When the reaction [C4H7O]* + Hf(NMe2)4 → NMe2* + [C4H7O]Hf(NMe2)3* (Hf(NMe2)4 = tetrakis(dimethylamido)hafnium) at a full inhibitor layer of butanal (bound by butanal → C4H7O* + ½ H2; 3.8 per nm²), less one molecule per cell, on bare Ru(0001) slab (1.57 nm² cell) is calculated with r²SCAN+rVV10 (remark: not checked against measurements), the ΔE_r for forming the adsorbed products from the non-interacting reactants is -1.77 eV. We ran r²SCAN+rVV10//rev-vdW-DF2 on the loss of one I atom from adsorbed BHI to the Mo(321) surface, leaving BH* and I* (remark: not checked against measurements) and found that its ΔE_rxn (species adsorbed separately) is -1.77 eV. We ran ωB97M-V//r²SCAN+rVV10 on the reaction [C2H3O2]* + Ru(EtCp)(NC4H4) → EtCp* + [C2H3O2]Ru(NC4H4) (Ru(EtCp)(NC4H4) = (ethylcyclopentadienyl)(pyrrolyl)ruthenium) at a full inhibitor layer of acetic acid (bound by AcOH + OH* → C2H3O2* + H2O; 0.7 per nm²) on methylated amorphous SiO2 (a model of SiOCH), with 2.8 Si-CH3 and 1.4 OH per nm² (1.45 nm² cell) (remark: not checked against measurements; one patch of a glass that a learned potential made; the by-product is still bonded; the slab may have a lower form) and found that its ΔE (separated reactants → intermediate with by-product still attached) is 2.29 eV.